methyl-functionalized amorphous SiO2 (model of SiOCH) with 2.8 Si-CH3/nm² and 1.4 OH/nm², (1-ethyl-1,4-cyclohexadiene)(ethylbenzene)ruthenium adsorbed on a full inhibitor layer of butylphosphonic acid (bound by BuPO3H2 + OH* → PC4H10O3* + H2O; 0.7 per nm²), 1.45 nm² cell, gas at 10 Pa by transition-state theory on r2SCAN+rVV10 (remark: not checked against measurements; one patch of a glass that a learned potential made; the slab may have a lower form; with estimated vibrations) -> log₁₀ of the equilibrium fractional surface coverage of the undissociated molecule at 250 °C, reactions excluded -7.6